Calculated properties

DD-RSH-CAM gives interstitial N in InAl3P4 (space group P-43m) (an ordered alloy) (remark: a lower state may be missing; a charge may not be stable; this method missed its lab check) a transition level above valence band (+2/+1) of 0.08 eV and a transition level below conduction band (+2/+1) of 2.47 eV.
r2SCAN+rVV10 with HSE06 band edges predicts that substitutional Re on the Mg site in Mg3CdTe4 (space group No. 215) (atomically ordered alloy) (remark: spin-orbit coupling matters here, and is left out; less sure for a partly filled d or f shell; a charge may not be stable; an unsure finite-size correction; the host's gap may be too narrow) has a transition level above valence band (+3/+2) of 0.15 eV and a transition level below conduction band (+3/+2) of 2.60 eV.
HSE06 gives a W interstitial in ζ-niobium pentoxide (remark: a lower state may be missing; spin-orbit coupling matters here, and is left out; less sure for a partly filled d or f shell; a charge may not be stable; the host's gap is unsure; the guest may have taken a host atom's site; this method missed its lab check) a transition level above valence band (+5/+4) of 2.83 eV and a transition level below conduction band (+5/+4) of 1.25 eV.
rev-vdW-DF2 gives Ti on W's site in free-standing monolayer WS2 (2H) under 2% biaxial compression (remark: depends on the cell's size; such values missed their lab check) a transition level above valence band (+1/0) of -0.23 eV, a transition level below conduction band (+1/0) of 2.10 eV and a transition level relative to the vacuum level (+1/0) of -6.07 eV.
DD-RSH-CAM predicts that substitutional Fe on the Al site in luzonite-type Ga3AlAs4 (atomically ordered alloy) (remark: less sure for a partly filled d or f shell; this method missed its lab check) has a transition level above valence band (0/-1) of 0.52 eV and a transition level below conduction band (0/-1) of 1.37 eV.
DD-RSH-CAM predicts that a N interstitial in cubic lanthanum oxide (remark: a lower state may be missing; r2SCAN misplaces the host's 4f levels; the host's gap may be too wide; this method missed its lab check) has a transition level above valence band (-1/-3) of 4.16 eV and a transition level below conduction band (-1/-3) of 2.06 eV.
r2SCAN with HSE06 band edges predicts that substitutional Re on the In site in InAlP2 (space group No. 115) (remark: spin-orbit coupling matters here, and is left out; less sure for a partly filled d or f shell; a charge may not be stable) has a transition level above valence band (+2/+1) of 0.27 eV and a transition level below conduction band (+2/+1) of 2.00 eV.
DD-r2SCAN predicts that an As monovacancy complexed with a Ga antisite on the As site in gallium arsenide (total magnetic moment 1 μB for q = 0 and 0 μB for q = -1, metastable configuration at q = -1) has a transition level above valence band (0/-1) of 0.57 eV and a transition level below conduction band (0/-1) of 0.78 eV.